Computed values

Compound  Space group  Theory  Enthalpy of formation [eV per atom]
HoNi2Al3  P6/mmm  PBE  -0.66
InBN$_2$  R3m  SevenNet-l3i5 (machine-learned potential)  0.11